Computed values

* a-InGaZnO (In:Ga:Zn = 1:2:1), 13 O atoms (those within 4 Å of the defect) at an O vacancy (charge 0; the missing O was bonded to 1 In and 2 Ga; nearest metals Ga at 1.4 Å, In at 1.7 Å, Ga at 2.9 Å, Zn at 3.3 Å and Ga at 3.4 Å): r²SCAN (remark: not checked against measurements; a learned potential made the glass) mean O 1s binding energy shift in the initial-state approximation, relative to the same atoms without the defect -0.10 eV
* underdense amorphous InGaZnO₄ of density 5.24 g/cm³, 10 O atoms (those within 4 Å of the defect) at an O vacancy (charge 0; the missing O was bonded to 1 In, 1 Ga and 1 Zn; nearest metals Zn at 1.7 Å, In at 1.7 Å, Ga at 2.8 Å, In at 3.1 Å and Ga at 3.3 Å): r²SCAN (remark: not checked against measurements; a learned potential made the glass) mean O 1s binding energy shift in the initial-state approximation, relative to the same atoms without the defect -0.03 eV
* amorphous oxide of In and Ga in the atomic ratio 3:1, 11 non-hydroxyl O atoms (those within 4 Å of the defect) at interstitial H (charge -1; as a hydroxyl; nearest metals In at 2.7 Å, In at 2.7 Å, In at 2.7 Å, Ga at 2.8 Å and In at 3.2 Å): r²SCAN (remark: not checked against measurements; a learned potential made the glass; metals trap two of the electrons, and in HSE06 such forms are almost never as stable as charge +1; includes a lasting rearrangement of the glass; without the cell's charged background, about 0.2 eV higher per unit of positive charge) mean O 1s binding energy shift in the initial-state approximation, relative to the same atoms without the defect 0.18 eV
* a-InGaZnO (In:Ga:Zn = 4:2:3), 11 O atoms (those within 4 Å of the defect) at an O vacancy (charge +2; the missing O was bonded to 1 In, 1 Ga and 2 Zn; nearest metals Zn at 2.1 Å, In at 2.5 Å, Ga at 2.6 Å, Zn at 2.7 Å and Zn at 3.5 Å): r²SCAN (remark: not checked against measurements; a learned potential made the glass; includes a lasting rearrangement of the glass; without the cell's charged background, about 0.2 eV higher per unit of positive charge) mean O 1s binding energy shift in the initial-state approximation, relative to the same atoms without the defect 0.15 eV
* a-InGaZnO (In:Ga:Zn = 1:3:2), 13 O atoms (those within 4 Å of the defect) at interstitial H (charge -1; as H on metal; nearest metals Zn at 1.7 Å, Zn at 1.7 Å, Ga at 2.8 Å, Ga at 3.0 Å and Ga at 3.4 Å): r²SCAN (remark: not checked against measurements; a learned potential made the glass; usually not the lowest form at this charge; without the cell's charged background, about 0.2 eV higher per unit of positive charge) mean O 1s binding energy shift in the initial-state approximation, relative to the same atoms without the defect -0.04 eV
* non-crystalline Ga₂O₃, 21 non-hydroxyl O atoms (those within 4 Å of the defect) at an O vacancy holding two H (charge +2; as one H on metal and a hydroxyl; the missing O was bonded to 3 Ga; nearest metals Ga at 1.8 Å, Ga at 1.8 Å, Ga at 2.6 Å, Ga at 3.1 Å and Ga at 3.5 Å): r²SCAN (remark: not checked against measurements; a learned potential made the glass; without the cell's charged background, about 0.2 eV higher per unit of positive charge) mean O 1s binding energy shift in the initial-state approximation, relative to the same atoms without the defect 0.28 eV
* amorphous HfO₂ sandwiched between two Pt(111) electrodes, model's 7 O atoms bonded to two Hf and one Pt in the amorphous HfO2 in a stack: PBEsol on r2SCAN geometries (remark: atoms' shifts narrowly missed their lab check; one small model of the interface; the stack has a lower, rebuilt form; the shift's zero is unsure by a few tenths of an eV) mean O 1s initial-state CLS with respect to the average line position 3–5.5 Å from the metal in a-HfO₂ 0.51 eV, lowest O 1s binding energy shift without final-state screening, with zero at the mean line in amorphous HfO₂ at a distance of 3 to 5.5 Å from the metal 0.40 eV, maximum O 1s initial-state CLS with respect to the average line position 3–5.5 Å from the metal in a-HfO₂ 0.61 eV
* a-InGaZnO (In:Ga:Zn = 2:1:1), 10 non-hydroxyl O atoms (those within 4 Å of the defect) at interstitial H (charge -1; as a hydroxyl; nearest metals Zn at 2.4 Å, Ga at 2.9 Å, In at 2.9 Å, In at 2.9 Å and In at 3.0 Å): r²SCAN (remark: not checked against measurements; a learned potential made the glass; it may ionize in a larger cell; metals trap two of the electrons, and in HSE06 such forms are almost never as stable as charge +1; without the cell's charged background, about 0.2 eV higher per unit of positive charge) mean O 1s binding energy shift in the initial-state approximation, relative to the same atoms without the defect -0.23 eV
* amorphous oxide of Ga and Zn in the atomic ratio 2:1, 13 O atoms (those within 4 Å of the defect) at an O vacancy (charge +2; the missing O was bonded to 3 Ga; nearest metals Ga at 2.2 Å, Ga at 2.2 Å, Ga at 2.8 Å, Ga at 3.3 Å and Zn at 3.4 Å): r²SCAN (remark: not checked against measurements; a learned potential made the glass; includes a lasting rearrangement of the glass; without the cell's charged background, about 0.2 eV higher per unit of positive charge) mean O 1s binding energy shift in the initial-state approximation, relative to the same atoms without the defect 0.18 eV
* a-HfO₂ on a-InGaZnO₄, model's 5 O atoms bonded to two Ga and one In in the amorphous InGaZnO4 in a stack: PBEsol on HSE06 geometries (remark: atoms' shifts narrowly missed their lab check; one small model of the interface) mean initial-state ΔBE(O 1s) relative to the a-InGaZnO₄ interior average 0.07 eV, minimum initial-state O 1s core-level shift relative to the mean line inside the amorphous InGaZnO₄ -0.65 eV, max initial-state ΔEB(O 1s) relative to the average EB inside the amorphous InGaZnO₄ 0.59 eV
* a-InGaZnO (In:Ga:Zn = 4:1:1), 11 O atoms (those within 4 Å of the defect) at interstitial H (charge -1; as H on metal; nearest metals Zn at 1.6 Å, In at 1.8 Å, In at 3.0 Å, Ga at 3.2 Å and In at 3.2 Å): r²SCAN (remark: not checked against measurements; a learned potential made the glass; usually not the lowest form at this charge; without the cell's charged background, about 0.2 eV higher per unit of positive charge) mean O 1s binding energy shift in the initial-state approximation, relative to the same atoms without the defect -0.18 eV
* a-ZrO₂ on a-Al₂O₃, model's 2 O atoms bonded to two Al and two Zr in the amorphous ZrO2 in a stack: PBEsol on HSE06 geometries (remark: atoms' shifts narrowly missed their lab check; one small model of the interface) mean initial-state ΔBE(O 1s) relative to the a-ZrO₂ interior average 0.56 eV, minimum initial-state O 1s core-level shift relative to the mean line inside the amorphous ZrO₂ 0.48 eV, max initial-state ΔEB(O 1s) relative to the average EB inside the amorphous ZrO₂ 0.64 eV